{"formula": "orthorhombic Y3AlO6 (yttrium aluminum oxide)", "sg": "Cmc2_1", "case": "Y monovacancy, site 8b at 0.19 0.39 0.04", "xc": "r2SCAN with HSE06 band edges", "unpaired electron number in the q = +2 state": 1, "unpaired electron number in the q = +1 state": 0.00, "unpaired electron number in the q = 0 state": 1, "unpaired electron number in the q = -1 state": 0.00, "unpaired electron number in the q = -2 state": 1, "unpaired electron number in the q = -3 state": 0.00}
{"formula": "monoclinic Na2Cu4S3 (sodium copper sulfide)", "sg": "C2/m", "case": "P on the S site, site 4i at 0.03 0 0.77", "xc": "r2SCAN with HSE06 band edges", "unpaired electron number in the q = 0 state": 1, "unpaired electron number in the q = -1 state": 0.00}
{"formula": "monoclinic La2ScAlO6 (lanthanum scandium aluminum oxide)", "sg": "P2_1/c", "case": "F on the O site, site 4e at 0.19 0.01 0.26", "xc": "r2SCAN with HSE06 band edges", "remark": "further charges may be stable", "unpaired electron number in the q = +1 state": 0.00, "unpaired electron number in the q = 0 state": 1}
{"formula": "rhombohedral ZrS2 (zirconium sulfide)", "sg": "R-3m", "case": "Nb on the Zr site", "xc": "r2SCAN+rVV10 with HSE06 band edges", "unpaired electron number in the q = +1 state": 0.00, "unpaired electron number in the q = 0 state": 1, "unpaired electron number in the q = -1 state": 2}
{"formula": "cubic double perovskite Ba2MgWO6", "case": "Li on the Mg site", "xc": "r2SCAN with HSE06 band edges", "unpaired electron number in the q = +2 state": 1, "unpaired electron number in the q = +1 state": 0.00, "unpaired electron number in the q = -1 state": 0.00}
{"formula": "brannerite-type MgV2O6", "sg": "C2/m", "case": "O monovacancy, site 4i at 0.35 0 0.89", "xc": "r2SCAN with HSE06 band edges", "remark": "further charges may be stable", "unpaired electron number in the q = +2 state": 0.00, "unpaired electron number in the q = +1 state": 1}
{"formula": "ZrTiO4", "sg": "P2/c", "case": "Fe on Zr's site", "xc": "r2SCAN with HSE06 band edges", "remark": "further charges may be stable", "unpaired electron number in the q = +4 state": 4, "unpaired electron number in the q = +3 state": 3, "unpaired electron number in the q = +1 state": 3, "unpaired electron number in the q = 0 state": 4, "unpaired electron number in the q = -1 state": 5, "unpaired electron number in the q = -2 state": 4}
{"formula": "monoclinic Pt2SnS6 (platinum tin sulfide)", "sg": "C2/m", "case": "Sb on the Sn site", "xc": "r2SCAN+rVV10 with HSE06 band edges", "unpaired electron number in the q = +1 state": 0.00, "unpaired electron number in the q = 0 state": 1, "unpaired electron number in the q = -1 state": 0.00}
{"formula": "monoclinic Ag4P2S7", "sg": "C2/c", "case": "Ag monovacancy, site 8f at 0.04 0.22 0.05", "xc": "r2SCAN with HSE06 band edges", "unpaired electron number in the q = 0 state": 1, "unpaired electron number in the q = -1 state": 0.00}
{"formula": "monoclinic K6Si2O7", "sg": "P2_1/c", "case": "Al on the Si site", "xc": "r2SCAN with HSE06 band edges", "remark": "further charges may be stable", "unpaired electron number in the q = 0 state": 1, "unpaired electron number in the q = -1 state": 0.00}
{"formula": "R-Nb2O5", "sg": "C2/m", "case": "Cl on O's site, site 4i at 0.15 0 0.51", "xc": "r2SCAN with HSE06 band edges", "remark": "further charges may be stable", "unpaired electron number in the q = +1 state": 0.00, "unpaired electron number in the q = 0 state": 1}
{"formula": "monoclinic ordered Sc0.125Al0.875N", "sg": "Cm", "case": "N self-interstitial", "xc": "r2SCAN with HSE06 band edges", "unpaired electron number in the q = +2 state": 1, "unpaired electron number in the q = +1 state": 2, "unpaired electron number in the q = 0 state": 1, "unpaired electron number in the q = -1 state": 0.00, "unpaired electron number in the q = -3 state": 0.00}
{"formula": "orthorhombic CaTi2O5 (calcium titanium oxide)", "sg": "Pbam", "case": "O self-interstitial", "xc": "r2SCAN with HSE06 band edges", "remark": "further charges may be stable", "unpaired electron number in the q = +3 state": 1, "unpaired electron number in the q = +2 state": 0.00, "unpaired electron number in the q = 0 state": 0.00, "unpaired electron number in the q = -2 state": 0.00}
{"formula": "wurtzite-stannite Cu2MgSiS4", "case": "Mg-on-Cu antisite", "xc": "r2SCAN with HSE06 band edges", "remark": "further charges may be stable", "unpaired electron number in the q = +1 state": 0.00, "unpaired electron number in the q = 0 state": 1}
{"formula": "rhombohedral Lu3ScO6 (lutetium scandium oxide)", "sg": "R-3", "case": "O monovacancy, site 18f at 0.03 0.21 0.4", "xc": "r2SCAN with HSE06 band edges", "unpaired electron number in the q = +2 state": 0.00, "unpaired electron number in the q = +1 state": 1, "unpaired electron number in the q = 0 state": 0.00, "unpaired electron number in the q = -1 state": 1}
{"formula": "orthorhombic Ag3NbSe2S2", "sg": "Cmm2", "case": "S monovacancy", "xc": "r2SCAN+rVV10 with HSE06 band edges", "unpaired electron number in the q = 0 state": 0.00, "unpaired electron number in the q = -1 state": 1}